Calculated properties

With DFT (LDA), we obtain for VW₂Mo₅ (I4/mmm) a calculated band-gap energy of 0.0 eV.

With PET-OMAD-S+D3(BJ) (machine-learned potential), we obtain for ordered LiNbSe₁.₅S₀.₅ (P3m1) (under uniaxial strain of +3% in the [112̄0] direction, other dimensions fixed) (remark: without LO-TO splitting) an ω_max(Γ) of 393 1/cm.

With DFT-PBEsol, we obtain for TaRh (P4/mmm) a stiffness matrix element C13 of 192.9 GPa, a stiffness matrix element C33 of 427.9 GPa, a stiffness matrix element C44 of 123.4 GPa, an unscreened plasma energy averaged over polarisation directions of 7.494 eV, an in-plane Drude plasma frequency of 7.428 eV and a c-axis Drude plasma frequency of 7.625 eV.

With HISS, we obtain for ordered In₀.₈Al₀.₂Sb (R3m) a calculated band-gap energy of 1.0 eV.

Calculations on ordered Ta₀.₅Nb₀.₅W (Imm2) with optB86b-vdW yield a calculated band-gap energy of 0.0 eV.

With DFT (LDA), we obtain for YBiO₂Se (Cmcm) (remark: doubtful: it includes the strain energy of another functional's geometry) a mixing energy relative to Bi₂O₂Se and Y₂O₂Se in the I4/mmm structure of 18.55 meV atom⁻¹.

Calculations on Pb4HgSTe4 (R3m) with DFT-PBEsol (remark: without LO-TO splitting) yield an ω_max(Γ) of 186 1/cm.

Calculations on HfPdCuGa (F4̄3m) with DFT-PBEsol (remark: without LO-TO splitting) yield an ω_max(Γ) of 165 1/cm.

Calculations on Ca₂SnF₈ (C2/m) with r2SCAN+D3(BJ)-ATM yield a static k value of 7.

Calculations on NaMgIrH6 (F-43m) with RS-DDH yield a calculated band-gap energy of 5.4 eV.

With DFT-r2SCAN, we obtain for zinc-blende InP (F-43m) (+3.6% shear strain between [001] and [110]) a softest optical mode frequency at q = 0 (negative if unstable) of 292.0 1/cm.

Calculations on AgGaGeSe₄ (I4̄) with SG4 (remark: doubtful: it includes the strain energy of another functional's geometry) yield a formation energy from the elements of -0.3 eV atom⁻¹.

Calculations on ordered Cu₂FeSi₀.₅Ge₀.₅S₄ (Pm) with HISS yield a calculated band-gap energy of 2.6 eV.

With WC, we obtain for RuPt₅ (Cmmm) an average DOS within approximately ±0.2 eV of the Fermi level of 1.568 states/eV per atom.

Calculations on Al₄NSb₃ (I4̄2m) with DFT-PBEsol yield an average volume per atom of 23 Å³/atom.

Calculations on ordered YAgSe₁.₅S₀.₅ (Cm) (external pressure of 8 GPa) with DFT-r2SCAN yield a softest optical mode frequency at q = 0 (negative if unstable) of 43.40 1/cm, an average high-frequency dielectric constant of 7.912 and an isotropically averaged refractive index n(λ → ∞) of 2.813.

With HSE03, we obtain for HfPt₂Ge₃ (Pm) an average DOS within approximately ±0.2 eV of the Fermi level of 0.449 states/eV per atom.

Calculations on ZrTiAu (Imma) with DFT-PBEsol yield a formation energy from the elements of -0.4 eV atom⁻¹.

Calculations on Mg₃Zn₄Te₇ (R3m) with DFT-PBEsol yield a compression modulus of 43 GPa.

Calculations on BaMg2AuZn (I4mm) with DFT-r2SCAN yield a ρ_ph(300 K) in the ab plane of 23.37 μΩ·cm, a phonon-induced electrical resistivity in the c direction at room temperature of 28.92 μΩ·cm, an electron-phonon coupling parameter of 0.529 and a 300 K electron mean free path of 5.988 nm.

With DFT-PBEsol, we obtain for NaCd₂GaSeS₃ (Cm) a static k value of 9.

With DFT-HSE06, we obtain for Ca₂PdPtGa₄Sn₂ (Amm2) a formation energy from the elements of -0.7 eV atom⁻¹.

Calculations on K2Cd2OSe2 (C2/m) with DFT-r2SCAN (remark: without LO-TO splitting) yield an ω_max(Γ) of 580 1/cm.

With DFT-HSE06, we obtain for IrPdO₄ (Cmmm) (ε_biax = +2.25% in the (001) plane, all other strains zero) a calculated band-gap energy of 0.0 eV.

Calculations on SrRh2As2 (I4/mmm) with OFR2 yield an average volume per atom of 19 Å³/atom.

Calculations on Al₃B₂P₅ (Imm2) with AM05 yield an average volume per atom of 16 Å³/atom.

With DFT-HSE06, we obtain for Nb₆WPt (I4/mmm) a stiffness matrix element C33 of 319.5 GPa, a stiffness matrix element C44 of 81.22 GPa, an isotropic Poisson ratio (VRH) of 0.337, a polycrystalline longitudinal sound velocity of 5.345 km s⁻¹, a speed of sound (shear waves, polycrystal) of 2.651 km s⁻¹ and a Debye temperature from elastic constants of 343.5 K.

Calculations on BaCa3Te4 (Pm-3m) with PBEsol+D3 yield a polycrystalline shear modulus in the Voigt-Reuss-Hill approximation of 23.10 GPa, a VRH-averaged elastic modulus E of 58.21 GPa, a stiffness matrix element C11 of 100.8 GPa, a stiffness matrix element C12 of 10.23 GPa and a stiffness matrix element C44 of 14.19 GPa.

With DFT-HSE06, we obtain for Pd₂Ag₂Al (I4/mmm) an average volume per atom of 16 Å³/atom.

With DFT-PBEsol, we obtain for Mn₂CoSn (F4̄3m) (-2% (111) biaxial strain) (remark: doubtful) a softest optical mode frequency at q = 0 (negative if unstable) of 193.2 1/cm.

With HSE12, we obtain for Ag₃Cd₂BiO₆ (C2/m) (-1% (010) biaxial strain) (remark: doubtful) a calculated lowest direct bandgap of 1.360 eV.

With r2SCAN+SOC, we obtain for Pb3HgSe4 (P4/mmm) a formation energy from the elements of -0.4 eV atom⁻¹.